When the chalcopyrite AgGaS$_{2}$(110) surface (4.1 Å thick layer) is calculated with PBEsol, the valence band maximum below the vacuum level is 6.4 eV.